Simulation summary

HSE06@PBE gives an isolated sheet of Sb2Se2Te (in-plane εxx = εyy = +3%) an IP of 5.91 eV.
r2SCAN meta-GGA gives HfZr2TiSi4 (space group Pmm2) (at 3 GPa) a maximum first-shell Hf–neighbour separation r_max of 3.092 Å and a relative volume change of -2.462 %.
GFN1-xTB (tight binding) gives Ga2PAs (space group Cm) (+3.6% biaxial strain in the (010) plane) a volume per atom of 25.6 Å³/atom.
DFT (PBE) gives B2 AlRu (space group Pm-3m) (on the lattice of TiRu) an incompressibility of 143 GPa. Experiment gives unstrained AlRu (Pm-3m) a bulk modulus of 208 GPa.
DFT (PBEsol) gives Ti2TaNbCo8 (space group R3m) (+4.5% uniaxial strain along [11-20]) (remark: doubtful: the average over energy may be far from the value at the Fermi level itself, and can even change the other way) an electronic density of states near the Fermi level (within about 0.4 eV) of 1.394 states/eV per atom.
DFT-LDA gives CdMg2Te4Zn (space group Pm) (remark: doubtful: it includes the strain energy of another functional's geometry) an E_form of -0.59 eV atom⁻¹.
r2SCAN+D3(BJ) gives BiFLiN (space group R3m) an electron band mass of 0.66 m_e.
WC predicts that HfSi4Ti (space group Amm2) (-1.5% biaxial strain parallel to (001)) has an electronic density of states near the Fermi level (within about 0.2 eV) of 0.231 states/eV per atom.
DFT-LDA gives CoCu (space group P-6m2) (-2.4% biaxial strain parallel to (11-20)) a net magnetic moment μ of 0.71 Bohr magnetons per atom.
r2SCAN meta-GGA gives CNNbTa (space group R3m) an electronic density of states near the Fermi level (within about 0.2 eV) of 0.267 states/eV per atom and a ⟨vF⟩ of 8.380 10⁵ m/s.
MACE-MPA-0 (machine-learned potential) predicts that In5Al2Sb7 (space group R3m) has a lowest zone-center optical phonon frequency (negative if imaginary) of 20.16 cm^-1.
PBE+U predicts that Al3FeO8Sr2 (space group P21) has a cell parameter a of 5.303 Å, a unit-cell parameter b of 8.986 Å, a cell parameter along the c axis of 8.585 Å and a β (conventional cell) of 93.90 degrees.
DFT (PBEsol) predicts that ScGaO3 (space group P63/mmc) has a cell parameter a of 3.289 Å, a cell parameter along the c axis of 11.73 Å, a density of 4.914 g cm⁻³ and a ⟨dNN⟩ of 1.968 Å.
DFT (PBEsol) gives tantalum phosphide (space group P-6m2) a density of 11.38 g cm⁻³, a ⟨dNN⟩ of 2.517 Å, a cell parameter a of 3.282 Å, a cell parameter along the c axis of 3.314 Å and a ⟨dNN⟩ (P site, 6-fold coordination) of 2.517 Å. When TaP (tetragonal, I41md) is measured, the density is 11.15 g/cm³.
DFT (PBE) gives Ge3N8Si3 (space group Pm) (-1.5% biaxial strain parallel to (001)) an electron band mass of 0.46 m_e.
non-SCC DFTB (tight binding) gives gamma-silicon nitride (space group Fd-3m) (-1.5% biaxial strain parallel to (001)) a strain energy of -6.396 meV per atom and an average in-plane stress (tensile positive) of 3.796 GPa.